First-principles data

When a neutral N-on-Ga antisite (site 1 of 3) in Ga3Al3NAs5 in Pm (24-atom cell) is calculated with r2SCAN+D3(BJ), the density of states N(E) averaged over approximately E_F ± 0.4 eV is 0.073 states/eV per atom.
When S substituting for O (5-fold site) in KBa3Ru2O9 in P-3m1 (1 in 18) is calculated with r2SCAN (remark: not the ground state), the density of states N(E) averaged over approximately E_F ± 0.4 eV is 0.336 states/eV per atom and the maximum atom-resolved spin moment is 1.493 μB.
We ran LDA on V2TaMoS8 in P-6m2 and found that its density of states N(E) averaged over approximately E_F ± 0.4 eV is 0.465 states/eV per atom, its spin polarisation of the electronic states near the Fermi level is -12.03 % and its maximum atom-resolved spin moment is 0.770 μB.
We ran r2SCAN on neutral Ge_{Ta} (14-fold site) in Ta₃Hf₂Ge₄ in P2₁/c, no. 14 (periodic cell with 36 atoms) and found that its density of states N(E) averaged over approximately E_F ± 0.4 eV is 0.348 states/eV per atom.
We ran r2SCAN on Mn_{W} (next to 3 Mo, 4 Ta and 7 W) in MoW₄Ta₂ in R3̄m, no. 166 (1 in every 16 substituted) and found that its density of states N(E) averaged over approximately E_F ± 0.4 eV is 0.394 states/eV per atom.
When Cd substituting for Ga (site 2 of 5) in Ba2CuGa7 in Cmm2 (1 in 21) is calculated with HSE06 (remark: doubtful), the density of states N(E) averaged over approximately E_F ± 0.4 eV is 0.303 states/eV per atom.
We ran v2-sregTM on neutral Krᵢ in ordered Zr₂Ge₀.₅Si₀.₅ in P4/mcc, no. 124 (periodic cell with 24 atoms) and found that its density of states N(E) averaged over approximately E_F ± 0.4 eV is 0.536 states/eV per atom.
When Rh₆MnW in P4/mmm, no. 123 is calculated with r2SCAN, the density of states N(E) averaged over approximately E_F ± 0.4 eV is 0.786 states/eV per atom, the spin polarisation of the electronic states near the Fermi level is 18.72 % and the maximum atom-resolved spin moment is 3.887 μB.